DFT results

- LiPtBr4 [P21/c]: HSE06 calculated monolayer bandgap Eg 1.72 eV
- α-B [R-3m], lithium interstitial (Li_i), under the most favorable growth conditions for the defect: r²SCAN with HSE06 band edges (remark: further charges may be stable) defect formation energy with EF halfway between the VBM and CBM 1.46 eV
- wurtzite ZnO [P63mc], Sn on Zn's site next to a vacancy of Zn: r2SCAN trap level Et − Ev (+/0) -0.02 eV
- Ca8Sb5Te [I-4], (301) surface, ending in Ca over Sb: r²SCAN+rVV10 work function 3.56 eV
- C-type Dy2O3, fluorine substitutional on oxygen (F_O): DD-RSH-CAM (remark: further charges may be stable) E_ZPL (hole capture, initial charge 0) 6.00 eV, Franck–Condon shift for hole capture at charge 0 1.29 eV, ⟨ħω⟩ (h⁺ capture, initial q = 0) 49 meV, lower bound on the Huang–Rhys factor S for hole capture in charge state 0 26.2, classical NMP hole-capture barrier (initial charge state 0) 4.31 eV, emission peak energy for radiative hole capture in charge state 0 4.71 eV
- Rb2SbB3O8 [P21/c], interstitial H: r²SCAN with HSE06 band edges E_ZPL (hole capture, initial charge -1) 3.35 eV, Franck–Condon shift for hole capture at charge -1 1.62 eV, ⟨ħω⟩ (h⁺ capture, initial q = -1) 57 meV, classical NMP hole-capture barrier (initial charge state -1) 0.46 eV, emission peak energy for radiative hole capture in charge state -1 1.73 eV, PL FWHM (300 K, hole capture, initial charge -1) 0.80 eV
- zinc-blende CdS [F-43m], phosphorus substitutional on sulfur (P_S), under the most favorable growth conditions for the defect: r²SCAN with HSE06 band edges defect formation energy with EF halfway between the VBM and CBM 1.24 eV
- ordered Sn0.75Ge0.25O2 [Immm], missing germanium atom (v_Ge), under the most favorable growth conditions for the defect: r²SCAN with HSE06 band edges (remark: further charges may be stable) defect formation energy at the valence band maximum (q = -2) 12.41 eV, defect formation energy at the valence band maximum (q = -3) 14.40 eV, defect formation energy at the valence band maximum (q = -4) 16.81 eV
- manganese nitride (Mn6N) [C2/m], (010) surface plane, terminated by Mn2N over 2 Mn: r2SCAN work function 3.40 eV
- La2InBi5 [Cmmm], (010) surface, ending in InBi2 (out of InBi3) over La and, on the other side, ending in Bi (out of InBi3) over La: r²SCAN+rVV10 mean surface energy γ 0.66 J/m², mean surface stress (fxx + fyy)/2 (tension positive) 1.4 N/m
- Ac2SnI2 [R-3m]: r²SCAN+rVV10 calculated minimum vertical gap between the valence and conduction bands 0.66 eV, calculated electronic band gap Eg with SOC included 0.44 eV
- thallium terbium sulfide (TlTbS2) [R-3m], (10-110) surface plane, terminated by S over TlTb: r²SCAN+rVV10 (remark: 4f levels left out) energy of the lowest unoccupied surface state below the CBM 0.14 eV, isotropic surface stress f (tensile positive) 0.3 N/m
- Nb3ReSe8 [Cm]: r²SCAN+rVV10 monolayer electron affinity 5.39 eV, M_tot (monolayer) 0.00 μB per formula unit, monolayer thickness excluding van der Waals radii 3.37 angstrom, monolayer strain on release from the crystal 0.0 %, layer-to-layer distance in the crystal 6.49 angstrom, shortest distance between atoms in adjacent layers 3.67 angstrom
- LaV0.875Sc0.125O3 [P2_1/c], random solid solution: r²SCAN+U cell volume per atom 12.3 Å³ per atom
- MgGeTeO6 [P-31c], F on O's site: r²SCAN with HSE06 band edges trap level Et − Ev (+/0) 3.73 eV, trap depth Ec − Et (+/0) 1.00 eV, trap level Et − Ev (0/-) 3.88 eV, trap depth Ec − Et (0/-) 0.85 eV
- sodium hafnium fluoride (Na5Hf2F13) [C2/m], scandium substitutional on hafnium (Sc_Hf): r²SCAN with HSE06 band edges (remark: further charges may be stable) number of unpaired electrons in the 0 charge state 1, number of unpaired electrons in the -1 charge state 0.00